First-principles data

The reaction Ti-O + H2 → Ti-H + H-O of one molecule with one Ti-O bond in TiO2 glass (at one 1.92 Å bond picked as typical, with the attacked Ti bonded to 6 O, and the leaving O to 3 Ti at angles of 97° and 155° to the bond, at the transition state) was studied in r2SCAN+rVV10 (remark: a learned potential made the glass; other bonds change too; reducing the cations instead may be far more favourable; the attacked bond doesn't fully break), where its Bader atomic charge Q of the attacked titanium centre equals 2.19 e, its net Bader charge on the departing O equals -1.22 e, its Bader charge on the attacking H atom of the molecule equals -0.41 e and its Bader charge of the transferred hydrogen equals 0.60 e.
Within r2SCAN+rVV10, t-HfO2 (P42/nmc) (clamped to the polar phase's (011) plane at -3% biaxial strain, in its own lowest orientation) (remark: the tetragonal cell is distorted, and is tetragonal only on average) is found to have a ρ of 10.133 g/cm³ and an effective polar phonon wavenumber of 333 cm^-1.